Simulation summary

Ca6PdPt5 (Cmmm) | r2SCAN meta-GGA | ħω_p (intraband, unscreened) 3.25 eV | smallest principal value of unscreened ħω_p 3.05 eV | lowest-energy plasmon 10.47 eV | quasi-static Q_LSPR (−ε1/ε2) at 633 nm 1.2 | solar absorptance of an opaque sample 32 % | VLT (10 nm film) 36 %
YPtZn2 (Cmcm) | r2SCAN meta-GGA | ħω_p (intraband, unscreened) 4.69 eV | smallest principal value of unscreened ħω_p 3.70 eV | lowest-energy plasmon 4.93 eV | optical transparency window width ΔE above the plasmon 0.00 eV | quasi-static Q_LSPR (−ε1/ε2) at 633 nm 0.54 | solar absorptance of an opaque sample 35 %
Zr2AgZn (P4/mmm) | r2SCAN meta-GGA | ħω_p (intraband, unscreened) 4.85 eV | smallest principal value of unscreened ħω_p 4.08 eV | lowest-energy plasmon 13.51 eV | quasi-static Q_LSPR (−ε1/ε2) at 633 nm 0.28 | solar absorptance of an opaque sample 39 % | VLT (10 nm film) 30 %
tetragonal LaIr2As2 (P4/nmm, no. 129) | r2SCAN meta-GGA | ħω_p (intraband, unscreened) 3.34 eV | smallest principal value of unscreened ħω_p 2.94 eV | lowest-energy plasmon 17.76 eV | solar absorptance of an opaque sample 51 % | VLT (10 nm film) 29 % | spectral width of the indefinite-permittivity range 0.00 eV
rhombohedral Rb2YZn3F12 (R-3m, no. 166) | r2SCAN meta-GGA | ħω_p (intraband, unscreened) 1.37 eV | smallest principal value of unscreened ħω_p 0.08 eV | lowest-energy plasmon 1.46 eV | optical transparency window width ΔE above the plasmon 7.99 eV | solar absorptance of an opaque sample 81 % | VLT (10 nm film) 97 %
Ba2SrSi6 (P6/mmm) | r2SCAN meta-GGA | ħω_p (intraband, unscreened) 5.09 eV | smallest principal value of unscreened ħω_p 2.88 eV | lowest-energy plasmon 2.38 eV | optical transparency window width ΔE above the plasmon 0.00 eV | quasi-static Q_LSPR (−ε1/ε2) at 633 nm 1.1 | solar absorptance of an opaque sample 41 %
tetragonal Nb5Pd4Si4 (I4/m, no. 87) | r2SCAN meta-GGA | ħω_p (intraband, unscreened) 2.75 eV | smallest principal value of unscreened ħω_p 2.67 eV | lowest-energy plasmon 19.47 eV | solar absorptance of an opaque sample 43 % | VLT (10 nm film) 23 % | spectral width of the indefinite-permittivity range 0.00 eV
rhombohedral Ti4C2ON (R-3m, no. 166) | r2SCAN meta-GGA | ħω_p (intraband, unscreened) 5.40 eV | smallest principal value of unscreened ħω_p 4.06 eV | lowest-energy plasmon 12.18 eV | quasi-static Q_LSPR (−ε1/ε2) at 633 nm 0.34 | solar absorptance of an opaque sample 43 % | VLT (10 nm film) 60 %